Calculated properties

| Compound | Space group | Functional | Result |
|---|---|---|---|
| ZrBe2 | P6/mmm | DFT-r2SCAN | resistivity times mean free path along worst axis 12.4 ×10⁻¹⁶ Ω m² |
| Zn₂Au₂AgCa | P3̄m1 | DFT-r2SCAN | resistivity times mean free path along worst axis 20.2 ×10⁻¹⁶ Ω m² |
| Co₄YSi₂ | P4₂/mnm | DFT-r2SCAN | resistivity times mean free path along worst axis 17.9 ×10⁻¹⁶ Ω m²; spin polarisation of current 49 % |
| Pt₃CoLa₂As₄ | P4̄m2 | DFT-r2SCAN | resistivity times mean free path along worst axis 63.7 ×10⁻¹⁶ Ω m²; spin polarisation of current 43 % |
| PdRh₂Sr₆ | P3̄1m | DFT-r2SCAN | resistivity times mean free path along worst axis 42.9 ×10⁻¹⁶ Ω m² |
| Ni₂LaSi₂ | I4/mmm | DFT-r2SCAN | resistivity times mean free path along worst axis 12.2 ×10⁻¹⁶ Ω m² |
| Au4ZnGa | Cmc21 | DFT-r2SCAN | resistivity times mean free path along worst axis 18.3 ×10⁻¹⁶ Ω m² |
| SnCuY | Pnma | DFT-r2SCAN | resistivity times mean free path along worst axis 57.0 ×10⁻¹⁶ Ω m² |
| SrMgAu2Ge2 | P-3m1 | DFT-r2SCAN | resistivity times mean free path along worst axis 19.7 ×10⁻¹⁶ Ω m² |
| CuPd₆W | P4/mmm | DFT-r2SCAN | resistivity times mean free path along worst axis 41.6 ×10⁻¹⁶ Ω m² |
| CaCu5-type Cu₅Yb | - | DFT-r2SCAN | resistivity times mean free path along worst axis 11.9 ×10⁻¹⁶ Ω m² |
| Au₈Pd₆Mg | R3̄ | DFT-r2SCAN | resistivity times mean free path along worst axis 20.2 ×10⁻¹⁶ Ω m² |
| GaMn₄Cr | C2/m | DFT-r2SCAN | resistivity times mean free path along worst axis 42.7 ×10⁻¹⁶ Ω m² |
| CuZrMg₁₄ | Amm2 | DFT-r2SCAN | resistivity times mean free path along worst axis 30.6 ×10⁻¹⁶ Ω m² |
| Nb₂C | P3̄m1 | DFT-r2SCAN | resistivity times mean free path along worst axis 26.7 ×10⁻¹⁶ Ω m² |
| NdCoIn5 | P4/mmm | DFT-r2SCAN | resistivity times mean free path along worst axis 31.1 ×10⁻¹⁶ Ω m² |
| Zn₂AuIr | P4/mmm | DFT-r2SCAN | resistivity times mean free path along worst axis 18.5 ×10⁻¹⁶ Ω m² |
| Mn₂VTi | P4/mmm | DFT-r2SCAN | resistivity times mean free path along worst axis 10.9 ×10⁻¹⁶ Ω m²; spin polarisation of current -18 % |
| Ni₂Zr₂Sc | C2/m | DFT-r2SCAN | resistivity times mean free path along worst axis 36.0 ×10⁻¹⁶ Ω m² |
| PdGeIrO₆ | P3̄1c | DFT-r2SCAN | resistivity times mean free path along worst axis 45.4 ×10⁻¹⁶ Ω m²; spin polarisation of current -100 % |
| GaCrTa | Imma | DFT-r2SCAN | resistivity times mean free path along worst axis 44.1 ×10⁻¹⁶ Ω m² |
| Zn₈Ag₃Mg | P3m1 | DFT-r2SCAN | resistivity times mean free path along worst axis 19.4 ×10⁻¹⁶ Ω m² |
| W₂TiB₂ | P4/mbm | DFT-r2SCAN | resistivity times mean free path along worst axis 23.5 ×10⁻¹⁶ Ω m² |
| MnCuI₄ | I4̄ | r2SCAN+U+rVV10 | resistivity times mean free path along worst axis 60.2 ×10⁻¹⁶ Ω m²; spin polarisation of current 100 % |
| Al₂Ga₂IrCa | Pmma | DFT-r2SCAN | resistivity times mean free path along worst axis 31.9 ×10⁻¹⁶ Ω m² |
| Mn₃LaBa₄O₁₂ | R3̄m | r2SCAN+U | resistivity times mean free path along worst axis 119 ×10⁻¹⁶ Ω m²; spin polarisation of current 44 % |
| Al₃PdCa₃ | C2/m | DFT-r2SCAN | resistivity times mean free path along worst axis 42.1 ×10⁻¹⁶ Ω m² |
| In₅MgSc₆ | Immm | DFT-r2SCAN | resistivity times mean free path along worst axis 25.3 ×10⁻¹⁶ Ω m² |
| Ca8ZnIn2 | C2/m | DFT-r2SCAN | resistivity times mean free path along worst axis 82.2 ×10⁻¹⁶ Ω m²; spin polarisation of current 71 % |
| SrSc2MgAu4 | R-3m | DFT-r2SCAN | resistivity times mean free path along worst axis 21.6 ×10⁻¹⁶ Ω m² |
| ZnAuCaBa | Amm2 | DFT-r2SCAN | resistivity times mean free path along worst axis 35.5 ×10⁻¹⁶ Ω m² |
| Sc₃N₂S | P6₃/mmc | DFT-r2SCAN | resistivity times mean free path along worst axis 476 ×10⁻¹⁶ Ω m² |